{"formula": "AlV6Ge", "sg": "Pm-3, No. 200", "case": "As substituting for Ge (As_Ge), 1 in 4", "xc": "PBEsol+DMFT", "largest lasting moment of a d shell in the paramagnet [μB]": 0.390, "largest instantaneous moment of a d shell [μB]": 1.913}
{"formula": "MnZn3La2Ge4", "sg": "P-4m2, No. 115", "case": "neutral interstitial H atom (H_i), 30-atom cell", "xc": "PBEsol+DMFT", "largest lasting moment of a d shell in the paramagnet [μB]": 3.281, "largest instantaneous moment of a d shell [μB]": 3.463}
{"formula": "2H-MoTe2", "case": "Sc substituting for Mo (Sc_Mo), 1 in 8", "xc": "PBEsol+DMFT", "largest lasting moment of a d shell in the paramagnet [μB]": 0.477, "largest instantaneous moment of a d shell [μB]": 1.844}
{"formula": "AgPt9Fe2", "sg": "P4/mmm, No. 123", "case": "neutral vacant Pt site (Va_Pt) (site 1 of 4), 48-atom cell", "xc": "PBEsol+DMFT", "largest lasting moment of a d shell in the paramagnet [μB]": 2.867, "largest instantaneous moment of a d shell [μB]": 3.016}
{"formula": "ZnGeO3", "sg": "Pnma, No. 62", "case": "Ti substituting for Ge (Ti_Ge), 1 in 8", "xc": "PBEsol+DMFT", "largest lasting moment of a d shell in the paramagnet [μB]": 0.008, "largest instantaneous moment of a d shell [μB]": 1.174}
{"formula": "Sn4Pd2Sb", "sg": "R-3m, No. 166", "xc": "PBEsol+DMFT", "largest lasting moment of a d shell in the paramagnet [μB]": 0.010, "largest instantaneous moment of a d shell [μB]": 0.701, "mass enhancement of the quasiparticles": 1.006}
{"formula": "Mn2LaBaS5", "sg": "P4/mmm, No. 123", "xc": "PBEsol+DMFT", "remark": "not the ground state", "largest lasting moment of a d shell in the paramagnet [μB]": 4.019, "largest instantaneous moment of a d shell [μB]": 4.124}
{"formula": "half-Heusler PdZrGe", "xc": "PBEsol+DMFT", "largest lasting moment of a d shell in the paramagnet [μB]": 0.000, "largest instantaneous moment of a d shell [μB]": 0.847}
{"formula": "MoFe2Al", "sg": "Fm-3m", "case": "Pb substituting for Mo, 1 in 8", "xc": "PBEsol+DMFT", "remark": "not the ground state", "largest lasting moment of a d shell in the paramagnet [μB]": 0.570, "largest instantaneous moment of a d shell [μB]": 1.778}
{"formula": "MnBa3Sb2O9", "sg": "P-3m1, No. 164", "case": "Mo substituting for Sb (Mo_Sb), 1 in 4", "xc": "PBEsol+DMFT", "largest lasting moment of a d shell in the paramagnet [μB]": 4.773, "largest instantaneous moment of a d shell [μB]": 4.797}
{"formula": "NbC", "sg": "P-6m2, No. 187", "xc": "PBEsol+DMFT", "largest lasting moment of a d shell in the paramagnet [μB]": 0.111, "largest instantaneous moment of a d shell [μB]": 1.660, "mass enhancement of the quasiparticles": 1.083}
{"formula": "V3BaO8", "sg": "P2_1/m, No. 11", "case": "Cl substituting for O (Cl_O) (site 6 of 6), 6.25% Cl", "xc": "PBEsol+DMFT", "largest lasting moment of a d shell in the paramagnet [μB]": 0.959, "largest instantaneous moment of a d shell [μB]": 1.614}
{"formula": "MnN", "sg": "I4/m, No. 87", "case": "(100) facet, 11.1 Å film", "xc": "PBEsol+DMFT", "largest lasting moment of a d shell in the paramagnet [μB]": 2.756, "largest instantaneous moment of a d shell [μB]": 3.167}
{"formula": "A15 RhCr3", "case": "Zr substituting for Cr (Zr_Cr), 1 in 24", "xc": "PBEsol+DMFT", "largest lasting moment of a d shell in the paramagnet [μB]": 0.632, "largest instantaneous moment of a d shell [μB]": 2.143}
{"formula": "VGaMn3Se8", "sg": "R3m, No. 160", "xc": "PBEsol+DMFT", "largest lasting moment of a d shell in the paramagnet [μB]": 2.350, "largest instantaneous moment of a d shell [μB]": 2.799}
{"formula": "CoZrSi", "sg": "Pnma, No. 62", "case": "(010) facet, 5.7 Å film", "xc": "PBEsol+DMFT", "largest lasting moment of a d shell in the paramagnet [μB]": 0.160, "largest instantaneous moment of a d shell [μB]": 1.436, "mass enhancement of the quasiparticles": 1.190}